Calculated properties

Crystal; Space group; System; Theory; Remark; Result
HfO8Si2Zr; I-4m2; -; LDA+U; -; computed direct gap Eg,dir 4.952 eV
Sc3Ga2AlN6; P3m1; +3% biaxial strain in the (0001) plane; MACE-MPA-0 (machine-learned potential); -; volume 13 Å^3/atom
CuPt-ordered GaInSb2; -; -; PBE+D3(BJ); without LO-TO splitting; highest-frequency Γ mode without LO–TO splitting 214 cm-1
O4SiSn; Cc; -1.5% uniaxial strain along [100]; SevenNet-0 (machine-learned potential); -; "strain-induced change in total energy 0.345 meV atom⁻¹; longitudinal stress in uniaxial tension (+) or compression (−) -0.325 GPa"
Ba4HfO12Zr3; Im-3m; -; LDA; -; average electron effective mass 0.46 m0
Cl6K2Mo; Fm-3m; -; WC; -; "density of states N(E) averaged over approximately EF ± 0.2 eV 0.540 states/eV per atom; DOS spin polarization near EF 100 %; maximum site-projected spin moment 1.563 μ_B"
In2SeTe; R3m; -1.5% biaxial strain in the (0001) plane; PBE+D3(BJ); doubtful: the gap is so narrow that the bands may be inverted; average electron effective mass 0.06 m0
Sr2HgB2O6; R-3m; on the lattice of Ba2HgB2O6; r²SCAN; -; average electron effective mass 0.38 m0
Zr4AgCu; C2/m; +0.75% biaxial strain in the (010) plane; r²SCAN; -; "density of states N(E) averaged over approximately EF ± 0.2 eV 0.607 states/eV per atom; strain-induced change in total energy 1.181 meV atom⁻¹; half-trace of the in-plane stress tensor (compression negative) 1.314 GPa"
Ge2O5Y2; P-3m1; -; GGA-PBE; -; average electron effective mass 0.41 m0
Zn3SSe2; P-3m1; at 3 GPa; GGA-PBE; -; density of states N(E) averaged over approximately EF ± 0.2 eV 0.225 states/eV per atom
Li2PbSn; P4/mmm; +1.5% uniaxial strain along [110]; vdW-DF-cx; -; computed band gap Eg 0.0 eV